Simulation summary

compound & symmetry & case & method & remark & result \\
\hline
bixbyite In2O3 & Ia-3 & C on O's site next to F on O's site & HSE & the host may rearrange around C_O–F_O(+5); C_O–F_O(+5) may not be converged; the host may rearrange around C_O(+4) & pairing energy for C_O⁺⁴ + F_O⁺¹ ⇌ (C_O-F_O)⁺⁵ (isolated defects minus complex) -1.15 eV \\
Sc2WO6 & P42/mnm & Mg on Sc's site & r2SCAN with HSE06 band edges & further charges may be stable & (0/-1) CTL above the VBM 0.65 eV; (0/-1) CTL below the CBM 3.28 eV \\
Ti2Ni2GaSb & I-42d, no. 122 & vacancy on the Ga sublattice (V_Ga), growth conditions giving the lowest defect formation energy & r2SCAN with HSE06 band edges & further charges may be stable & E_form (E_F at midgap) 3.35 eV \\
BaTeS3 & Pnma & F on S's site, site 8d at 0.12 0.51 0.84, in the growth that favours it most & r2SCAN+rVV10 with HSE06 band edges & - & E_form (E_F at midgap) 1.30 eV \\
BiScTe3 & R3m & Te vacancy, site 3a at 0 0 0.82 & r2SCAN+rVV10 with HSE06 band edges & further charges may be stable & (+2/+1) CTL above the VBM 1.23 eV; (+2/+1) CTL below the CBM 0.06 eV; (+1/0) CTL above the VBM 1.27 eV; (+1/0) CTL below the CBM 0.02 eV \\
YCr2SiC & Cmcm & (100) surface, ending in YCr2SiC over YCr2SiC & r²SCAN & - & out-of-plane displacement of outer chromium atoms (positive away from the slab centre) -0.02 Å; out-of-plane displacement of outer yttrium atoms (positive away from the slab centre) -0.25 Å; out-of-plane displacement of outer silicon atoms (positive away from the slab centre) 0.17 Å; out-of-plane displacement of outer carbon atoms (positive away from the slab centre) -0.22 Å \\
CrO3 & Ama2 & Cl on O's site, site 4b at 0.25 0.28 0.13 & r2SCAN+rVV10 with HSE06 band edges & - & (+1/0) CTL above the VBM 1.72 eV; (+1/0) CTL below the CBM 1.69 eV \\
wurtzite ZnO & - & Cu–Si defect pair (Cu_Zn–Si_Zn) & HSE & shallow levels aren't counted & highest charge state in which the defect is stable 2 e; minimum stable defect charge q 1 e \\
cubic Sc2O3 & - & Zr replacing Sc (Zr_Sc) & PBE0 & - & metastable (+1/0) CTL above the VBM 5.62 eV; metastable (0/-1) CTL above the VBM 5.57 eV \\
Mn2FeB2(100) surface & P4/mbm, no. 127 & outermost layer Fe, subsurface B and, on the other side, outermost layer B, subsurface Mn & r²SCAN & - & avg. surface energy γ_s 3.01 J/m^2; average isotropic surface stress (positive = tensile) 2.8 N/m \\
orthorhombic YF3 & - & Zn_i diffusion, q=0 & r²SCAN & this method missed its lab check & migration energy along the [0 1 0] direction 0.47 eV \\
CaB2O4(II) & - & (100) surface, outermost layer CaO (out of CaO3), subsurface B, 2 O (out of CaO3), B2O2 and CaO3, from the bulk band edges & r²SCAN & The electron affinity lies outside the usual range, so it may be wrong & E_vac − E_CBM -3.20 eV \\
TaSbO4 & Pnna & (110) surface, ending in O over O, O, Ta and O, from the bulk band edges & HSE & - & E_vac − E_CBM 3.34 eV \\
PbSnTe2 & P4/mmm & (100) surface, ending in half a plane of SnTe over PbTe, from the bulk band edges & HSE & - & ionization potential 4.23 eV \\
P-Cu2MoS4 & - & H interstitial defect (H_i) & r2SCAN+rVV10 with HSE06 band edges & - & unpaired electron number in the q = +1 state 0.00; unpaired electron number in the q = 0 state 1 \\
MgSnAsP & I212121, no. 24 & antisite As on the P sublattice (As_P), growth conditions giving the lowest defect formation energy & r2SCAN+rVV10 with HSE06 band edges & - & E_form (E_F at midgap) -0.05 eV \\
brownmillerite Sr2ScGaO5 & - & Eu replacing Sr (Eu_Sr) & r2SCAN with HSE06 band edges & - & (+1/0) CTL above the VBM 2.54 eV; (+1/0) CTL below the CBM 1.96 eV \\
Mg3Al14O24 & Cm, no. 8 & antisite Mg on the Al sublattice (Mg_Al), site 4b, x/a = 0.0, y/b = 0.25, z/c = 0.38 & HSE & further charges may be stable & (0/-1) CTL above the VBM 0.81 eV; (0/-1) CTL below the CBM 5.62 eV \\
filled skutterudite LaRu4Sb12 & - & dilute limit of Al doping & r²SCAN & it replaces Ru & enthalpy of solution at saturation 0.81 eV; volume change ΔV 12.8 Å³ per solute atom \\
double perovskite Ba2YSbO6 & - & H interstitial defect (H_i) & r2SCAN with HSE06 band edges & - & (+1/-1) CTL above the VBM 4.03 eV; (+1/-1) CTL below the CBM 1.69 eV \\
Na3AgO2 & Ibam, no. 72 & vanadium replacing Na, 8g (0, 0.26, 0.25) & HSE & further charges may be stable & (+2/0) CTL above the VBM 1.94 eV; (+2/0) CTL below the CBM 0.34 eV; (0/-2) CTL above the VBM 2.25 eV; (0/-2) CTL below the CBM 0.02 eV \\
DyP5(010) surface & P21/m, no. 11 & outermost layer P, subsurface P and P, from the bulk band edges & HSE & 4f levels left out & E_vac − E_CBM 4.90 eV \\
CaB4O7 & Pmn21, no. 31 & - & r2SCAN with HSE06 band edges & only lower bounds & p-type Fermi-level pinning energy relative to the valence band maximum 1.22 eV; n-type Fermi-level limit below the conduction band edge 3.43 eV \\
ScWN3 & R3c & N on W's site, in equilibrium with the phases into which the crystal would decompose & r2SCAN with HSE06 band edges & - & E_form (E_F at midgap) 3.99 eV \\
NaHf2(AsO4)3 & R-3c & Si on As's site & HSE & further charges may be stable & (0/-1) CTL above the VBM 1.08 eV; (0/-1) CTL below the CBM 5.12 eV \\
CaBiS2F & P4/nmm & (112) surface, ending in S (out of CaS) over Bi, half a plane of F, S, Ca (out of CaS) and CaS & r2SCAN+rVV10 & - & half the trace of the surface stress tensor (tensile positive) 0.4 N/m \\
In4As3P & P-43m, no. 215 & vacancy on the As sublattice (V_As), growth conditions giving the lowest defect formation energy & r2SCAN+rVV10 with HSE06 band edges & further charges may be stable & formation energy in the +3 charge state with the Fermi level at the valence band maximum 1.67 eV; formation energy in the +2 charge state with the Fermi level at the valence band maximum 1.82 eV; formation energy in the +1 charge state with the Fermi level at the valence band maximum 1.53 eV; formation energy in the -1 charge state with the Fermi level at the valence band maximum 2.66 eV; formation energy in the -2 charge state with the Fermi level at the valence band maximum 4.23 eV \\
C22H24CuN4O4(11-1) surface & P-1, no. 2 & outermost layer O (out of CONH), subsurface half a layer of C2O2H4, 2 C, CH3, CNH (out of CONH) and CH, from the bulk band edges & r2SCAN+rVV10 & - & E_vac − E_CBM 4.53 eV \\
AgCuZnSnTe4 & I-4, no. 82 & vacancy on the Zn sublattice (V_Zn) & r2SCAN+rVV10 with HSE06 band edges & further charges may be stable & (-1/-2) CTL above the VBM 0.12 eV; (-1/-2) CTL below the CBM 0.32 eV \\
diamond (C) & - & As–B defect pair (As_C–B_C) & HSE & - & net spin moment at charge 0 0 μB \\
LaBN2(1-10) surface & P-1, no. 2 & outermost layer N, subsurface B2N & r²SCAN & - & out-of-plane displacement of outer nitrogen atoms (positive away from the slab centre) -0.29 Å \\
Ba2CoB6O12(01-12) surface & R-3, no. 148 & outermost layer O (out of BO), subsurface Ba, B (out of BO) and O, from the bulk band edges & HSE & - & E_vac − E_CBM 1.32 eV \\